Calculated properties

Crystal; Case; Functional; Remark; log10 of the elementary-step rate per free surface site in s⁻¹ from the gas at p = 1 Torr and T = 25 °C; log10 of the elementary-step rate per free surface site in s⁻¹ from the gas at p = 1 Torr and T = 250 °C; log10 of the elementary-step rate per free surface site in s⁻¹ from the gas at p = 1 Torr and T = 600 °C; Common logarithm of the rate coefficient in s⁻¹ for crossing the barrier from the adsorbed state at 25 °C; Common logarithm of the rate coefficient in s⁻¹ for crossing the barrier from the adsorbed state at 250 °C; Common logarithm of the rate coefficient in s⁻¹ for crossing the barrier from the adsorbed state at 600 °C
a-Si3N4 (NH2 areal density = 4.3 nm⁻², NH areal density = 4.3 nm⁻²); etch step (*N)3Si(NH2) + H2O(g) → (*N)2Si(NH2)(OH) + *NH (H2O breaking the Si-N back bond), reaction site: Si, initial bonds to N: 1.73, 1.73, 1.79 and 1.79 Å, bond broken: 1.79 Å, cell area: 1.16 nm²; transition-state theory on rev-vdW-DF2//r²SCAN+rVV10; "r2SCAN+rVV10 missed its lab check on barriers; its edge-sharing tetrahedra may be unusually reactive; one patch of a glass that a learned potential made; one site of one small amorphous model; the surface is metastable, as it has a lower form"; -1.8; -0.5; 0.2; -1.0; 4.6; 7.5